Q: What does r2SCAN+rVV10 give for phenol adsorbed on a-SiO2 with a surface OH coverage of 4.1 per nm² (1.45 nm² supercell) (remark: not checked against measurements; one patch of a glass that a learned potential made; the reference surface relaxed to a lower form; the slab has a lower form)?
A: The energy change on adsorption of the intact molecule (negative if bound) is -1.14 eV.

Q: What does optB88-vdW//r2SCAN+rVV10 give for Si2Cl6 adsorbed on a full inhibitor layer of aniline (bound by aniline → C6H6N* + ½ H2; 2.0 per nm²), less one molecule per cell, on bare W(110) (1.48 nm² cell) (remark: not checked against measurements; a better pose may have been missed)?
A: The energy change on adsorption of the intact molecule (negative if bound) is -0.87 eV.

Q: What does optB88-vdW//r2SCAN+rVV10 give for MoCl5 adsorbed on a full inhibitor layer of butyltrihydroxysilane (bound by Si(nBu)(OH)3 → SiC4H11O3* + ½ H2; 5.6 per nm²) on clean (100) surface of TiN (1.78 nm² supercell) (remark: not checked against measurements; its electronic state is in doubt; the adsorbed precursor is ionized, so this holds only at about one per cell)?
A: The energy change on adsorption of the intact molecule (negative if bound) is -0.95 eV.

Q: What does rev-vdW-DF2//r2SCAN+rVV10 give for HfCl4 adsorbed on a full inhibitor layer of butanethiol (bound by BuSH → C4H9S* + ½ H2; 6.1 per nm²) on clean Cu(111) (1.48 nm² supercell) (remark: not checked against measurements)?
A: The energy change on adsorption of the intact molecule (negative if bound) is -0.29 eV.

Task: estimate the r2SCAN+rVV10 result for trichloro(propyl)silane adsorbed on clean Mo(110) (1.12 nm² supercell).
Answer: energy change on adsorption of the intact molecule (negative if bound) -1.02 eV

Q: What does r2SCAN+rVV10 give for tetrakis(dimethylamido)hafnium adsorbed on a full inhibitor layer of ethanol (bound by EtOH + OH* → C2H5O* + H2O; 5.9 per nm²) on amorphous HfO2 with 6.7 OH per nm² (1.19 nm² cell) (remark: not checked against measurements; one patch of a glass that a learned potential made)?
A: The energy change on adsorption of the intact molecule (negative if bound) is -0.84 eV.

Task: estimate the optB88-vdW//r2SCAN+rVV10 result for bis(ethylcyclopentadienyl)ruthenium adsorbed on a full inhibitor layer of ethanol (bound by EtOH + OH* → C2H5O* + H2O; 4.5 per nm²) on hydroxylated monoclinic ZrO2(-111), with 4.5 bridging OH per nm² (1.33 nm² cell) (remark: not checked against measurements).
Answer: energy change on adsorption of the intact molecule (negative if bound) -0.89 eV

Task: estimate the r2SCAN+rVV10 result for trimethoxy(propyl)silane adsorbed on a-TiO2 with a surface OH coverage of 4.1 per nm² (1.46 nm² supercell) (remark: not checked against measurements; one patch of a glass that a learned potential made).
Answer: energy change on adsorption of the intact molecule (negative if bound) -1.39 eV

Task: estimate the HSE06-D3(BJ)//r2SCAN+rVV10 result for tricarbonyl(trimethylenemethane)ruthenium adsorbed on a full inhibitor layer of acetic acid (bound by AcOH + OH* → C2H3O2* + H2O; 4.1 per nm²) on a-MoO3 with 4.1 OH/nm² (Mo native oxide model) (1.46 nm² supercell) (remark: not checked against measurements; a structure isn't fully relaxed; one patch of a glass that a learned potential made; the reference layer relaxed to a lower form).
Answer: energy change on adsorption of the intact molecule (negative if bound) -0.59 eV

Q: What does optB88-vdW//r2SCAN+rVV10 give for (1,3-cyclohexadiene)(p-cymene)ruthenium adsorbed on a full inhibitor layer of aniline (bound by aniline → C6H6N* + ½ H2; 1.9 per nm²) on clean Ru(0001) (1.57 nm² supercell) (remark: not checked against measurements)?
A: The energy change on adsorption of the intact molecule (negative if bound) is -1.31 eV.

Task: estimate the optB88-vdW//r2SCAN+rVV10 result for bis(ethylcyclopentadienyl)ruthenium adsorbed on a full inhibitor layer of ethanol (bound by EtOH + OH* → C2H5O* + H2O; 5.4 per nm²) on a-Al2O3 with a surface OH coverage of 7.2 per nm² (1.11 nm² supercell) (remark: not checked against measurements; one patch of a glass that a learned potential made; the slab has a lower form).
Answer: energy change on adsorption of the intact molecule (negative if bound) -1.00 eV

Task: estimate the rev-vdW-DF2//r2SCAN+rVV10 result for HfCl4 adsorbed on a full inhibitor layer of trimethoxy(propyl)silane (bound by Si(nPr)(OMe)3 → SiC6H15O3* + ½ H2; 1.8 per nm²) on clean Pt(111) (1.67 nm² supercell) (remark: not checked against measurements).
Answer: energy change on adsorption of the intact molecule (negative if bound) -1.13 eV

Task: estimate the ωB97M-V//r2SCAN+rVV10 result for tricarbonyl(trimethylenemethane)ruthenium adsorbed on a full inhibitor layer of benzenethiol (bound by PhSH + NH2* → C6H5S* + NH3; 3.4 per nm²) on amorphous Si3N4 with 4.3 NH2 and 4.3 NH per nm² (1.16 nm² cell) (remark: not checked against measurements; one patch of a glass that a learned potential made; the slab has a lower form).
Answer: energy change on adsorption of the intact molecule (negative if bound) -0.58 eV

Task: estimate the r2SCAN+rVV10 result for HfCl4 adsorbed on a full inhibitor layer of aniline (bound by aniline + OH* → C6H6N* + H2O; 4.3 per nm²), less one molecule per cell, on a-InGaZnO4 with a surface OH coverage of 6.9 per nm² (1.16 nm² supercell) (remark: not checked against measurements; includes a rearrangement of the surface; one patch of a glass that a learned potential made; the slab has a lower form).
Answer: energy change on adsorption of the intact molecule (negative if bound) -1.27 eV

Task: estimate the optB88-vdW//r2SCAN+rVV10 result for tetrakis(dimethylamido)hafnium adsorbed on a full inhibitor layer of acetylacetone (enol) (bound by Hacac + OH* → C5H7O2* + H2O; 3.1 per nm²), less one molecule per cell, on a-Ta2O5 with a surface OH coverage of 4.7 per nm² (1.27 nm² supercell) (remark: not checked against measurements; one patch of a glass that a learned potential made; the slab has a lower form).
Answer: energy change on adsorption of the intact molecule (negative if bound) -1.05 eV

Task: estimate the rev-vdW-DF2//r2SCAN+rVV10 result for (dimethylamino)trimethylsilane adsorbed on disordered RuO2 layer on Ru(0001), with 3.8 OH per nm² (a model of ruthenium's native oxide) (1.57 nm² cell) (remark: not checked against measurements; includes a change of the surface's moments; includes a rearrangement of the surface; its electronic state is in doubt; one patch of a glass that a learned potential made).
Answer: energy change on adsorption of the intact molecule (negative if bound) -1.30 eV